First-principles data

hydroxyl-terminated hexagonal La<sub>2</sub>O<sub>3</sub>(0001) with a surface OH density of 10.0 nm⁻², surface O atom (bonded to 2 H and 2 La; donating an H bond to F, donating an H bond to O; 0.2 Å above the adsorbate-free surface's top heavy atom) beside the adsorbed product of the step O-H* + WF6 → O-WF5* + HF, coverage 0.83 per nm² by r2SCAN on r2SCAN+rVV10 geometries (remark: one of several forms of this termination; the surface is metastable, as it has a lower form; the product may have lower forms; a little less sure, as it converged slowly) => Bader atomic charge q(O) in the core-hole final state, hole charge counted -0.85 e
a-Si<sub>2</sub>N<sub>2</sub>O with 1.7 NH<sub>2</sub>/nm², 3.4 OH/nm² and 3.4 NH/nm², surface O atom (bonded to H and Si, and to Hf of the adsorbate; donating an H bond to O; 1.1 Å below the adsorbate-free surface's top heavy atom) beside intact adsorbed Hf(NMe2)4, coverage 0.85 per nm² by r2SCAN on r2SCAN+rVV10 geometries (remark: one small patch, and a learned potential made the glass; the surface is metastable, as it has a lower form) => ground-state Bader charge of O -1.48 e, Bader atomic charge q(O) in the core-hole final state, hole charge counted -1.09 e
ordered Hf<sub>0.5</sub>Zr<sub>0.5</sub>O<sub>2</sub> in Pc, monoclinic, complex of a substitutional Ta impurity at the Hf site and a Zr vacancy defect, polar orthorhombic phase, Hf and Zr in alternate (001) planes, charge -1 by DFT-r2SCAN => O Bader charge (mean of 2 atoms, 2.9 Å from defect centre) -1.33 e, net atomic charge from Bader analysis for one O atom 3.1 Å from the center of the defect -1.28 e, net atomic charge from Bader analysis for one O atom 3.4 Å from the center of the defect -1.30 e, net atomic charge from Bader analysis for one O atom 3.6 Å from the center of the defect -1.31 e, net atomic charge from Bader analysis for one O atom 3.7 Å from the center of the defect -1.32 e, net atomic charge from Bader analysis for one Zr atom 4.0 Å from the center of the defect 2.67 e
ZnO(0001) (wurtzite, hydroxylated, 5.6 bridging OH/nm²), surface O atom (bonded to H and Zn, and to Hf of the adsorbate; donating an H bond to O; 0.6 Å above the adsorbate-free surface's top heavy atom) beside the adsorbed product of the step O-H* + Hf(NMe2)4 → O-Hf(NMe2)3* + HNMe2, coverage 0.92 per nm² by r2SCAN on r2SCAN+rVV10 geometries (remark: the slab has an unscreened polarization field; the product may have lower forms) => ground-state Bader charge of O -1.33 e, Bader atomic charge q(O) in the core-hole final state, hole charge counted -0.83 e
clean Cu<sub>2</sub>O(111), surface O atom (bonded to Cu, and to C and Zn of the adsorbate; 1.1 Å above the adsorbate-free surface's top heavy atom) beside reacted ZnEt2 (split into C2H5Zn (on Cu and O) and C2H5O (with O from the slab, with no bond to the surface)), coverage 0.81 per nm² by r2SCAN on r2SCAN+rVV10 geometries (remark: another termination may be more stable; the surface is metastable, as it has a lower form; includes a rearrangement of the slab; other products may be lower) => ground-state Bader charge of O -1.15 e, Bader atomic charge q(O) in the core-hole final state, hole charge counted -0.72 e
NH-terminated TiN(111) (1 ML of NH on the sites of the next N layer), O atom (bonded to C and Hf; accepting an H bond from N; one of 4 alike) of intact adsorbed Hf(OMe)4, coverage 1.08 per nm² by r2SCAN on r2SCAN+rVV10 geometries (remark: an idealized termination; the hole is probably overscreened in this small cell) => Bader atomic charge q(O) in the core-hole final state, hole charge counted -0.71 e, ΔN<sub>Bader</sub> of the adsorbate (core-hole state minus ground state, overestimates charge transfer) 0.32
monoclinic HfO2 in P21/c, Al on Hf's site next to S on O's site, charge +3, on the O site with 3 Hf at 2.04 to 2.14 Å by DFT-r2SCAN => net atomic charge from Bader analysis for one O atom 3.2 Å from the center of the defect -1.30 e, net atomic charge from Bader analysis for one O atom 3.3 Å from the center of the defect -1.30 e, net atomic charge from Bader analysis for one O atom 3.4 Å from the center of the defect -1.30 e, net atomic charge from Bader analysis for one O atom 3.5 Å from the center of the defect -1.42 e, net atomic charge from Bader analysis for one Hf atom 3.6 Å from the center of the defect 2.68 e, 2-atom average QTAIM charge for the lower-valued of 2 kinds of Hf site 3.7 Å from the defect centre 2.63 e
OH-terminated amorphous InGaZnO<sub>4</sub> (6.9 OH nm⁻²), surface O atom (bonded to Ga and In, and to Sn of the adsorbate; 0.3 Å below the adsorbate-free surface's top heavy atom) beside the adsorbed product of the step O-SnBr3* + H2O → O-SnBr2(OH)* + HBr (earlier: SnBr4 binds at O-H and loses Br as HBr), coverage 0.86 per nm² by r2SCAN on r2SCAN+rVV10 geometries (remark: one small patch, and a learned potential made the glass; the surface is metastable, as it has a lower form; the product may have lower forms) => ground-state Bader charge of O -1.25 e, Bader atomic charge q(O) in the core-hole final state, hole charge counted -0.78 e
cubic Y<sub>2</sub>O<sub>3</sub> in Ia-3, cubic, complex of a substitutional Si impurity at the Y site and a substitutional Zr impurity at the Y site, charge -2, on the Y site with 6 O at 2.25 to 2.33 Å and the Y site with 6 O at 2.28 Å by DFT-r2SCAN => net atomic charge from Bader analysis for one O atom 4.5 Å from the center of the defect -1.46 e, net atomic charge from Bader analysis for one O atom 4.8 Å from the center of the defect -1.46 e, net atomic charge from Bader analysis for one O atom 5.1 Å from the center of the defect -1.46 e
bixbyite In<sub>2</sub>O<sub>3</sub>, complex of a substitutional Ga impurity at the In site and a substitutional Zn impurity at the In site, charge -1, on the In site with 6 O at 2.18 Å and the In site with 6 O at 2.13 to 2.23 Å, atom: O with 1 Ga at 1.99 Å, 2 In at 2.12 to 2.19 Å and 1 Zn at 2.30 Å, 2.0 Å from the defect by DFT-r2SCAN => ground-state Bader charge of O -1.28 e, Bader charge difference Δq of O (defective minus pristine crystal) 0.01 e
monoclinic ZrO<sub>2</sub> in P2<sub>1</sub>/c, monoclinic, complex of a substitutional Hf impurity at the Zr site and a H interstitial, charge -1 by DFT-r2SCAN => O Bader charge (mean of 2 atoms, 4.1 Å from defect centre) -1.30 e, net atomic charge from Bader analysis for one Zr atom 4.3 Å from the center of the defect 2.65 e
quartz (SiO<sub>2</sub>) in P3<sub>2</sub>21, trigonal, complex of a substitutional Ga impurity at the Si site and a substitutional Mg impurity at the Si site, charge -1 by DFT-r2SCAN => net atomic charge from Bader analysis for one O atom 4.6 Å from the center of the defect -1.64 e
V2AlC in P63/mmc, O trapped at a vacancy of C, O next to 6 V by DFT-r2SCAN => O Bader charge -1.36 e, oxygen atomic volume V from Bader partitioning 8.6 Å3
amorphous ZrO<sub>2</sub> layer between (001)-oriented TiN electrodes with an additional 5.2 oxygen atoms per square nanometre, O atom (bonded to 1 H at 0.98 Å, 1 Ti at 2.18 Å and 2 Zr at 2.32 to 2.50 Å; bonded to the added H; 2.0 Å into the amorphous ZrO2 from the electrode's outer plane) at interstitial H (2.0 Å into the amorphous ZrO2 from the electrode's outer plane) in a stack by DFT-r2SCAN (remark: one small model of the interface) => ground-state Bader charge of O -1.31 e, electron gain Δn at the core-hole site (bands within ~1 eV of E<sub>F</sub>) 0.00
zircon (ZrSiO<sub>4</sub>), substitutional La impurity at the Zr site, charge -1, atom: O with 1 Si at 1.60 Å, 1 Zr at 2.16 Å and 1 La at 2.32 Å, 2.3 Å from the defect by DFT-r2SCAN => ground-state Bader charge of O -1.49 e, Bader charge difference Δq of O (defective minus pristine crystal) -0.01 e
adsorbate-free Co(0001), O atom (in C11H10Co2O5; bonded to C; O-C 1.18 Å) of the adsorbed product of the step CCTBA → CO* + C11H10Co2O5* (CCTBA dissociates at its Co-C bond), coverage 1.19 per nm² by r2SCAN on r2SCAN+rVV10 geometries (remark: the product may have lower forms) => ground-state Bader charge of O -1.16 e, Bader atomic charge q(O) in the core-hole final state, hole charge counted -0.76 e, ΔN<sub>Bader</sub> of the adsorbate (core-hole state minus ground state, overestimates charge transfer) 0.95
orthorhombic Hf0.5Zr0.5O2 between TiN(111) electrodes with 5.6 more O per nm², O atom (bonded to 2 Hf at 2.01 to 2.63 Å, 1 Zr at 2.13 Å and 1 La at 2.26 Å; bonded to the added La; 4.0 Å into the orthorhombic Hf0.5Zr0.5O2 from the electrode's outer plane that the polarization points away from) at La on Zr's site (2.9 Å into the orthorhombic Hf0.5Zr0.5O2 from the electrode's outer plane that the polarization points away from) in a stack by DFT-r2SCAN (remark: one small model of the interface; the oxide has a head-to-head domain wall) => ground-state Bader charge of O -1.34 e, electron gain Δn at the core-hole site (bands within ~1 eV of E<sub>F</sub>) 0.00
tetragonal SrTiO<sub>3</sub>, substitutional Pt impurity at the Ti site, charge 0 by DFT-r2SCAN => O Bader charge (mean of 6 atoms, 2.0 Å from defect centre) -1.18 e, Sr Bader charge (mean of 8 atoms, 3.4 Å from defect centre) 1.63 e, net atomic charge from Bader analysis for one Ti atom 3.9 Å from the center of the defect 2.29 e
hydroxylated anatase TiO<sub>2</sub> (001) facet with 4.7 singly coordinated OH groups per nm², surface O atom (bonded to Ti, and to Zr of the adsorbate; level with the adsorbate-free surface's top heavy atom) beside reacted Zr(NMe2)4 (turned into C8H26N4Zr (with H2 from the slab, on O)), coverage 0.78 per nm² by r2SCAN on r2SCAN+rVV10 geometries (remark: the real surface's full reconstruction is left out; other products may be lower) => ground-state Bader charge of O -1.14 e, Bader atomic charge q(O) in the core-hole final state, hole charge counted -0.72 e
clean AlN(10-10), O atom (in C12H10Co2O6; bonded to C, and to Al of the surface; O-C 1.28 Å, O-surface Al 1.88 Å; one of 3 alike) of reacted dicobalt hexacarbonyl tert-butylacetylene (rearranged), coverage 0.59 per nm² by r2SCAN on r2SCAN+rVV10 geometries (remark: other products may be lower) => ground-state Bader charge of O -1.34 e, Bader atomic charge q(O) in the core-hole final state, hole charge counted -0.80 e, ΔN<sub>Bader</sub> of the adsorbate (core-hole state minus ground state, overestimates charge transfer) 0.34, initial-state ΔBE(O 1s) range across like atoms (max − min) 0.21 eV